DFT results

formula, space group, theory, θ_D^el [K]
MgZnSe2, R3m, DFT-PBEsol, 249.3
ordered Mg0.75Zn0.25Se, "R-3m, rhombohedral", DFT-PBEsol, 357.1